Calculated properties

a-SiO2 with 4.1 surface OH sites per nm², band of the scissor of CH2 bonded to two C (mixed with the antisymmetric deformation of CH3 bonded to C; one mode per cell) at the reacting site after the step O-H* + Si(nPr)Cl3 → O-Si(nPr)Cl2* + HCl, cell area 1.5 nm² by r²SCAN+rVV10 (remark: not checked against measurements; one small patch, and a learned potential made the glass; the product may have lower forms) => integrated IR absorption intensity per cell, polarised along the surface normal 0.1 km/mol
(110)-oriented silicon with hydrogen surface termination outside the reaction site, band of the antisymmetric deformation of CH3 bonded to Si (2 modes per cell) at the reacting site before the step SiH2CH3* → SiH* + CH4(g) (at two bonded surface atoms (Si-SiH2CH3 and Si-H)), cell area 1.3 nm² by GGA-PBEsol (remark: not checked against measurements; rough, from few k-points) => IR intensity per cell summed over both in-plane directions 1.9 km/mol